amorphous InGaZnO4 of low density (4.75 g/cm³), In atom (bonded to 6 O; 2.61 Å from the defect) at interstitial H (charge -1; as a hydroxyl; nearest metals In at 2.6 Å, Zn at 2.7 Å, In at 2.7 Å, Ga at 3.0 Å and Ga at 3.1 Å) / HSE06 on r2SCAN geometries (remark: such values missed their lab check, which had only other elements; a learned potential made the glass; metals trap two of the electrons, and in HSE06 such forms are almost never as stable as charge +1) / indium-115 quadrupolar coupling C_Q 288 MHz